DFT results

When FeB-type titanium monoboride is calculated with DFT (r2SCAN), the Debye temperature Θ_D from the average sound velocity is 985.6 K. Experimentally, it has a Debye temperature of 662 K (calorimetric, traces of TiB2, low-temperature specific heat).
We ran DFT-PBEsol on V4NiPd (No. 65) and found that its Debye temperature Θ_D from the average sound velocity is 417.4 K.
We ran DFT-PBEsol on PdCuIn2 (No. 123) and found that its Debye temperature Θ_D from the average sound velocity is 211.7 K.
When Al2SeSTe (No. 9) is calculated with DFT-PBEsol, the Debye temperature Θ_D from the average sound velocity is 247.1 K.
When BaPtWO6 (No. 149) is calculated with DFT-PBEsol, the Debye temperature Θ_D from the average sound velocity is 286.6 K.
When diindium selenide (No. 164) is calculated with DFT-PBEsol, the Debye temperature Θ_D from the average sound velocity is 182.3 K.
We ran DFT (r2SCAN) on wolframite-type scandium orthoniobate and found that its Debye temperature Θ_D from the average sound velocity is 559.5 K.
When MnFe3 (No. 221) is calculated with DFT-PBEsol (remark: doubtful), the Debye temperature Θ_D from the average sound velocity is 630.0 K.
We ran DFT-PBEsol on Al6P3AsSb2 (No. 156) and found that its Debye temperature Θ_D from the average sound velocity is 385.4 K.
We ran DFT (r2SCAN) on zirconium(IV) telluride (No. 12) and found that its Debye temperature Θ_D from the average sound velocity is 213.6 K.
We ran DFT-PBEsol on Ag2GaAlS4 (No. 82) and found that its Debye temperature Θ_D from the average sound velocity is 269.7 K.
We ran DFT-PBEsol on YSbO3 (No. 160) and found that its Debye temperature Θ_D from the average sound velocity is 286.0 K.
We ran hybrid DFT (HSE06) on Y2AgSn (No. 123) and found that its Debye temperature Θ_D from the average sound velocity is 244.7 K.
We ran PET-OMAD-S (machine-learned potential) on open-framework elemental silicon (Si24) (No. 63) and found that its Debye temperature Θ_D from the average sound velocity is 532.3 K. Experiment gives Si (Fd-3m) a Debye temperature of 645 K (single crystal, 280 K).
When Ga2BAs2Sb (Imm2) is calculated with PET-OMat-S+D3(BJ) (machine-learned potential), the Debye temperature Θ_D from the average sound velocity is 341.9 K.
We ran DFT-PBEsol on ScSe (P63/mmc) and found that its Debye temperature Θ_D from the average sound velocity is 389.8 K.
When AcLuO2Se (C2/m) is calculated with MACE-MPA-0+D3(BJ) (machine-learned potential), the Debye temperature Θ_D from the average sound velocity is 278.9 K.
When Ti5Co (Cmmm) is calculated with DFT-PBEsol, the Debye temperature Θ_D from the average sound velocity is 389.9 K.
We ran hybrid DFT (HSE06) on Cu2SiS3 (Imm2) and found that its Debye temperature Θ_D from the average sound velocity is 387.7 K.
When BaSrSe2O8 (R-3) is calculated with DFT-PBEsol, the Debye temperature Θ_D from the average sound velocity is 269.9 K.
We ran DFT-PBEsol on MgBeZn4S6 (No. 156) and found that its Debye temperature Θ_D from the average sound velocity is 373.8 K.
When BaCaLi2P2 (No. 164) is calculated with DFT-PBEsol, the Debye temperature Θ_D from the average sound velocity is 390.2 K.
When SrIn2Se4 (No. 97) is calculated with WC, the Debye temperature Θ_D from the average sound velocity is 200.6 K.
When Ba2TiSnO6 (Amm2) is calculated with DFT-PBEsol, the Debye temperature Θ_D from the average sound velocity is 505.9 K.
When Sc2In2AlN5 (No. 166) is calculated with DFT-PBEsol, the Debye temperature Θ_D from the average sound velocity is 648.8 K.
We ran DFT (LDA) on Ba2CdSe2F2 (P-4m2) and found that its Debye temperature Θ_D from the average sound velocity is 250.1 K.
We ran hybrid DFT (HSE06) on TaZnAl2 (No. 119) and found that its Debye temperature Θ_D from the average sound velocity is 446.7 K.
We ran DFT (r2SCAN) on Sr3STe2 (P-3m1) and found that its Debye temperature Θ_D from the average sound velocity is 242.5 K.
When Ba4Zn5Bi (No. 12) is calculated with PET-MAD-S 1.6 (machine-learned potential), the Debye temperature Θ_D from the average sound velocity is 146.6 K.
When TiCu3 (P4/mmm) is calculated with BEEF-vdW, the Debye temperature Θ_D from the average sound velocity is 306.6 K.
When CsSiTe3 (P-1) is calculated with DFT-PBEsol, the Debye temperature Θ_D from the average sound velocity is 114.5 K.
We ran DFT-PBEsol on AgY2Sc (P4/mmm) and found that its Debye temperature Θ_D from the average sound velocity is 235.5 K.